{"compound": "Re at a Σ = 7 (321)[-111] symmetric tilt boundary in BCC Mo", "system": "area per solute atom of 0.93 nm²", "method": "RPBE", "remark": "the same calculation in r2SCAN missed its lab check", "impurity segregation energy from substitutional solution in bulk molybdenum, energetically most favourable site (negative if bound) [eV]": -0.34}